Formula, System, Method, m_e* [m0]
BiSb3S6, 2D sheet, PW91, 0.17